Calculated properties

Crystal & Case & Theory & Remark & Result \\
\hline
a-InGaZnO4 (low density, 5.24 g/cc) & O atom (bonded to 1 In and 2 Ga; 3.05 Å from the defect) at an O vacancy holding one H (charge -1; as H on metal; the missing O was bonded to 2 In and 2 Zn; nearest metals In at 1.7 Å, Zn at 1.8 Å, In at 2.1 Å, Zn at 2.3 Å and Ga at 3.4 Å) & LAK on r2SCAN geometries & such values missed their lab check; a learned potential made the glass; it may ionize in a larger cell; metals trap two of the electrons, and in HSE06 such forms are almost never as stable as charge +1 & ¹⁷O C_Q 4.56 MHz \\
α-cristobalite SiO2(101) with 4.9 single silanols per nm² & reaction O-Ru(C5H5)* + H2 → O-RuH* + CpH (co-reactant's ligand exchange; following O-H* + RuCp2 → O-Ru(C5H5)* + CpH; the grafted Ru is bonded to one O and one OH of the surface), 1.63 nm² cell & transition-state theory on HSE06-D3(BJ)//r2SCAN+rVV10 & r2SCAN+rVV10 missed its lab check on barriers; a spin crossing wasn't calculated; the products lie above the transition state & decadic logarithm of the rate per available site in 1/s, from the gas phase over the barrier, at 1 Torr and 100 °C -13.5; decadic logarithm of the rate per available site in 1/s, from the gas phase over the barrier, at 1 Torr and 200 °C -10.0; decadic logarithm of the rate per available site in 1/s, from the gas phase over the barrier, at 1 Torr and 300 °C -7.7; decadic logarithm of the rate per available site in 1/s, from the gas phase over the barrier, at 1 Torr and 400 °C -6.0; base-10 logarithm of the rate constant (s⁻¹) at 100 °C, with the adsorbed state as the initial state -8.1; base-10 logarithm of the rate constant (s⁻¹) at 200 °C, with the adsorbed state as the initial state -3.7 \\
clean ruthenium (0001) surface & reaction Ru(EtCp)(dmpd) → C14H19Ru* + H* (by C-H scission; Ru(EtCp)(dmpd) = (2,4-dimethylpentadienyl)(ethylcyclopentadienyl)ruthenium) at a full inhibitor layer of trimethoxy(propyl)silane (bound by Si(nPr)(OMe)3 → SiC6H15O3* + ½ H2; 1.9 per nm²), supercell area of 1.57 nm² & rev-vdW-DF2//r2SCAN+rVV10 & not checked against measurements; a product has no bond to the surface, and might desorb & energy change of reaction from isolated reactants to adsorbed products 0.76 eV \\
H-covered Si(001)-(2×1) with rebonded SB step edges, apart from the reacting sites & reaction BH3(g) → BH2* + H* (dissociative adsorption) at the two atoms of the upper terrace's last dimer (bare Si and bare Si), surface supercell of 4.73 nm² & r2SCAN+rVV10 & - & difference in zero-point energy between the transition state and the adsorbed state -0.04 eV; zero-point correction to ETS, with the separated reactants as the zero of energy 0.05 eV; zero-point correction to E_ads before reaction 0.10 eV; zero-point energy correction to the reaction energy from the separated reactants to the product 0.06 eV \\